Simulation summary

HSE06 ΔSCF on r2SCAN geometries predicts that Si on In's site next to Zn on Ga's site in CuAu-I ordered InGaAs2 (P-4m2) (In and Ga in alternate (001) planes (the real alloy is mostly random), charge 0, atom: Zn with 4 As at 2.46 to 2.54 Å, part of the defect) (remark: such values missed their lab check, which had only other elements; one k-point can split like atoms by about 0.3 eV) has a ΔEB(Zn 2p) relative to Zn_Ga (q = -1) of 0.28 eV.

optB86b-vdW on r2SCAN geometries predicts that germanium incorporated on the aluminum sublattice in Mo3Al (Pm-3n, No. 223) (remark: not checked against measurements) has a heat of solution of germanium (references: bulk Ge and bulk Al) of 0.22 eV.

DFT-r2SCAN predicts that Se at the Σ5 (210)[001] symmetric tilt grain boundary in bcc Mo (substituting on the most open Mo site, one solute atom per 0.89 nm²) (remark: this method missed its lab check) has a segregation energy relative to a substitutional site in bulk Mo (negative = favorable segregation) of -0.68 eV.

DFT-r2SCAN gives the recoil ejection of ZnF from the surface of rearranged form of fluorinated wurtzite ZnO(10-10), with F (kick along the outward normal to the group ZnF as a whole with ligands that it shared with its neighbours, which has 3 Zn-F, 1 Zn-O and 1 F-Zn bonds to the surface and whose Zn lies 1.34 Å below the highest atom, 1.34 nm² cell at 0 K) (remark: not checked against measurements) a ΔE for removal of neutral ZnF to infinity (all atoms frozen) of 7.90 eV.

PBEsol ΔSCF on r2SCAN+rVV10 geometries gives a Cl atom (in Cl4Ta; bonded to Ta, and to In of the surface; Cl-Ta 2.85 Å, Cl-surface In 2.52 Å) of reacted TaCl5 (split into Cl4Ta (on In and O) and Cl (on In)) on clean bixbyite In2O3(111) surface (0.56 nm⁻² coverage) (remark: not checked against measurements; other products may be lower) a core-level Cl 2p3/2 binding-energy shift relative to Cl bonded to Ta in gaseous TaCl5, a mean over 5 such atoms of -2.51 eV.

HSE06 on r2SCAN geometries gives a Zn atom (neighbours O at 1.86, 1.94 and 1.98 Å; nearest metal Zn at 2.62 Å; 2.21 Å from the defect) at an O vacancy with one H 2.7 Å away (charge 0; as H on metal; the missing O was bonded to 1 In and 2 Zn; the metals nearest to the vacant site are In at 1.7 Å, Zn at 2.2 Å, Zn at 2.5 Å, Zn at 2.6 Å and Zn at 3.1 Å) in amorphous oxide of In and Zn in the atomic ratio 1:5 (remark: not checked against measurements; a learned potential made the glass; the isotropic part lacks core polarization; this form is never the stable one in HSE06) a ⁶⁷Zn isotropic hf coupling of 11.2 MHz, a smallest-magnitude principal component of the zinc-67 hyperfine interaction of 4.0 MHz, a zinc-67 principal hyperfine parameter A of intermediate magnitude of 7.0 MHz and a principal value of A(⁶⁷Zn) with the largest magnitude of 22.7 MHz.

PBEsol ΔSCF on r2SCAN+rVV10 geometries gives a surface Ga atom (bonded to 3 As, and to S of the adsorbate; 0.2 Å below the adsorbate-free surface's top heavy atom) beside the adsorbed product of the step H2S → SH* + H* (H2S dissociates at a bond to H) on clean (110)-oriented GaAs surface (0.74 nm⁻² coverage) (remark: its lab check passed, but had no case like this; the product may have lower forms) a Ga 2p3/2 chemical shift referenced to the substrate's own Ga 2p3/2 line of -0.05 eV.

r2SCAN+rVV10 gives initially bare 4H-SiC(11-20), after adsorbing 22.4 F per nm² (1.07 nm² cell) (remark: a rebuilt layer, which a real surface needn't reach; this method missed its lab check on level shifts) a surface-modification-induced change in vacuum level relative to the electrostatic potential at the slab center of 1.56 eV.

B3LYP-D4/C-PCM predicts that the aqueous-phase TS2 for Ge-O bond dissociation of the Ge silicate cluster GeF3-OSi(OH)3 by HCl (3 further explicit waters, etchant at 1 mol/L, its parts already together, associative path; at this point: Ge-O forms) has a germanium–oxygen separation along the bond to the leaving group of 1.802 angstrom, an imaginary frequency magnitude of 69 cm⁻¹, an incipient Ge–O bond length of 2.730 angstrom and a bond angle between the attacking and departing groups of 75 deg.

r2SCAN+rVV10//rev-vdW-DF2 gives solid Cr(C13H16)(CO)3 (C13H16 has SMILES C1=CC(Cc2ccccc2)CCC1) (molecular solid, P21/c, 4 f.u. per primitive cell) (remark: the same calculation in rev-vdW-DF2 missed its lab check on differences between like compounds) an electronic energy change on sublimation (no vibrational terms) of 144.6 kJ/mol and an estimated sublimation enthalpy ΔH_sub at 298 K (static ΔE_sub − 2RT) of 139.6 kJ/mol.

ωB97M-V/SMD//B3LYP-D4 predicts that the second transition state in the aqueous cleavage of the Y-O bond of YCl2(H2O)-OY(OH)2(H2O) (a cluster model of Y2O3) by HF with H3O⁺ (3 further explicit waters, etchant at 1 mol/L, its parts already together, a path on which the metal first binds the new group; at this point: Y-O breaks) has a Wiberg bond order (WBO) of the yttrium–oxygen bond to the leaving group of 0.10.

optB86b-vdW predicts that a BP/MoSSe bilayer with BP on top and MoSSe ordered S-Mo-Se from the bottom, in AbA Ac stacking (bottom-up stacking notation, uppercase anions, strained into a commensurate 1×1 cell) (remark: not checked against measurements) has an out-of-plane potential difference (top minus bottom, in vacuum) of 868.2 mV.

rev-vdW-DF2 predicts that the band of the rock of NH2 bonded to Si (4 modes per cell) on Si(100)-(2×1):H,NH2 (one of each per dimer, NH2 at the same end of every dimer in a row) (1.2 nm² per periodic cell) (remark: not checked against measurements) has a surface-normal component of the infrared intensity per cell of 0.1 km/mol.

DFT-r2SCAN gives an Ga atom dissolved interstitially in amorphous HfO2 (net charge +3, Fermi energy at midgap, cell average over ground-state sites) (remark: not checked against measurements; a learned potential made the glass) a solution energy relative to bulk Ga of -0.33 eV and a solution energy referenced to the isolated Ga atom of -3.17 eV.

PBEsol on rescaled r2SCAN geometries predicts that cleavage along the (110) plane of TaN (Fm-3m, No. 225) (a cut that shares one atomic plane's atoms between the two sides, with N outermost on one side and Ta on the other, reconstructed in a cell of 3.11 × 8.79 Å) (remark: not checked against measurements; may be of another magnetic state; in r2SCAN the structure is unstable, or nearly so, even before it's strained; may depend on the slab's thickness; the clean faces are a reconstruction, which may need heat to form; the slab may have begun to change phase, so it may depend on the thickness; the slab has begun to turn into another phase) has a relaxed work of separation W_sep for the lowest-energy structure found with r2SCAN (both surfaces combined) of 3.71 J/m2.

r2SCAN ΔSCF on r2SCAN+rVV10 geometries gives an N atom (in C4H13HfN2O; bonded to 2 C and Hf) of the adsorbed product of the step O-Hf(NMe2)3* + H2O → O-Hf(NMe2)2(OH)* + HNMe2 (earlier: Hf(NMe2)4 binds at O-H and loses NMe2 as HNMe2) on a-InGaZnO4 with OH coverage of 6.9 nm⁻² (0.86 nm⁻² coverage) (remark: not checked against measurements; one small patch, and a learned potential made the glass; the surface is metastable, as it has a lower form; the product may have lower forms) a N 1s binding energy shift relative to N bonded to 2 C and one Hf in gas-phase TDMAH of -0.41 eV, a N 1s BE shift due to initial-state effects, relative to N with bonds to 2 C and Hf in Hf(NMe2)4 vapor of 0.34 eV and a final-state contribution to the N 1s binding energy shift relative to N bonded to 2 C and Hf in gas-phase Hf(NMe2)4 of -0.75 eV.